Simulation summary

* Nb₃S₂Se₄ (P3m1): r2SCAN+rVV10 Nb 4d orbital occupancy per atom 4.0, Se 4p orbital occupancy per atom 4.3, occupied Se 4p band center relative to the Fermi level -2.92 eV, S 3p orbital occupancy per atom 4.4, occupied S 3p band center relative to the Fermi level -3.19 eV
* C₁₃H₈Cl₂N₆O₂ (P1̄): r2SCAN+rVV10 C 2p orbital occupancy per atom 2.6, centre of gravity of the occupied C 2p states with respect to the top of the valence band -5.21 eV, H 1s orbital occupancy per atom 0.6, centre of gravity of the occupied H 1s states with respect to the top of the valence band -6.31 eV, O 2p orbital occupancy per atom 4.4, centre of gravity of the occupied O 2p states with respect to the top of the valence band -3.93 eV
* PtRhSn₂Zn₃ (P6₃/mmc): r2SCAN Sn 5s orbital occupancy per atom 1.5, occupied Sn 5s band center relative to the Fermi level -7.64 eV, Sn 5p orbital occupancy per atom 2.9, occupied Sn 5p band center relative to the Fermi level -3.49 eV
* Hf₄Ir₅Y (P4/mmm): r2SCAN Y 4d orbital occupancy per atom 2.1, occupied Y 4d band center relative to the Fermi level -2.58 eV, Hf 5d orbital occupancy per atom 2.9, occupied Hf 5d band center relative to the Fermi level -3.83 eV, Ir 5d orbital occupancy per atom 8.0, occupied Ir 5d band center relative to the Fermi level -3.47 eV
* CH₆Br₃CaN₃ (Pnma): r2SCAN+rVV10 C 2p orbital occupancy per atom 1.8, centre of gravity of the occupied C 2p states with respect to the top of the valence band -6.15 eV, N 2p orbital occupancy per atom 4.2, centre of gravity of the occupied N 2p states with respect to the top of the valence band -4.96 eV, H 1s orbital occupancy per atom 0.5, centre of gravity of the occupied H 1s states with respect to the top of the valence band -7.18 eV
* Sc4Pd2CuIn (R-3m): r2SCAN In 5s orbital occupancy per atom 1.3, occupied In 5s band center relative to the Fermi level -6.07 eV, In 5p orbital occupancy per atom 2.8, occupied In 5p band center relative to the Fermi level -2.37 eV
* Ag₄AlZn₃ (P4/mmm): r2SCAN Ag 4d orbital occupancy per atom 9.8, occupied Ag 4d band center relative to the Fermi level -5.67 eV, Zn 3d orbital occupancy per atom 10, occupied Zn 3d band center relative to the Fermi level -7.93 eV, Al 3p orbital occupancy per atom 2.7, occupied Al 3p band center relative to the Fermi level -4.13 eV
* CaFeLaO₆Sn (Pc): r2SCAN+U Sn 5s orbital occupancy per atom 0.6, centre of gravity of the occupied Sn 5s states with respect to the top of the valence band -6.65 eV, Sn 5p orbital occupancy per atom 0.9, centre of gravity of the occupied Sn 5p states with respect to the top of the valence band -3.92 eV, O 2p orbital occupancy per atom 5.1, centre of gravity of the occupied O 2p states with respect to the top of the valence band -2.14 eV
* AgGaSiSe4 (I-4): r2SCAN+rVV10 Se 4p orbital occupancy per atom 4.5, centre of gravity of the occupied Se 4p states with respect to the top of the valence band -2.73 eV
* Au₃Ni₄O₁₂Y (Im3̄): r2SCAN+U O 2p orbital occupancy per atom 5.0, occupied O 2p band center relative to the Fermi level -3.49 eV
* AlCoPtSc (F4̄3m): r2SCAN Sc 3d orbital occupancy per atom 2.0, occupied Sc 3d band center relative to the Fermi level -2.70 eV, Co 3d orbital occupancy per atom 7.9, occupied Co 3d band center relative to the Fermi level -2.01 eV, Pt 5d orbital occupancy per atom 8.9, occupied Pt 5d band center relative to the Fermi level -4.17 eV
* Ti8Ga4C3N (P-3m1): r2SCAN C 2p orbital occupancy per atom 3.3, occupied C 2p band center relative to the Fermi level -3.45 eV, N 2p orbital occupancy per atom 4.1, occupied N 2p band center relative to the Fermi level -5.66 eV
* AcBa₂O₆Rh (C2/m): r2SCAN Ba 5p orbital occupancy per atom 5.8, occupied Ba 5p band center relative to the Fermi level -11.90 eV, Rh 4d orbital occupancy per atom 6.6, occupied Rh 4d band center relative to the Fermi level -4.27 eV, Ac 6d orbital occupancy per atom 1.3, occupied Ac 6d band center relative to the Fermi level -3.10 eV
* Hf2ZrC3 (Pnma): r2SCAN Hf 5d orbital occupancy per atom 2.7, Zr 4d orbital occupancy per atom 2.7, C 2p orbital occupancy per atom 3.3, occupied C 2p band center relative to the Fermi level -2.74 eV
* (NH4)2VO(P2O7) (P4bm): r2SCAN+U+rVV10 P 3p orbital occupancy per atom 1.1, centre of gravity of the occupied P 3p states with respect to the top of the valence band -6.71 eV, O 2p orbital occupancy per atom 5.0, centre of gravity of the occupied O 2p states with respect to the top of the valence band -4.24 eV
* C₁₀H₅ClO₃ (P1̄): r2SCAN+rVV10 C 2p orbital occupancy per atom 2.6, centre of gravity of the occupied C 2p states with respect to the top of the valence band -5.39 eV, H 1s orbital occupancy per atom 0.7, centre of gravity of the occupied H 1s states with respect to the top of the valence band -6.21 eV, O 2p orbital occupancy per atom 4.3, centre of gravity of the occupied O 2p states with respect to the top of the valence band -3.98 eV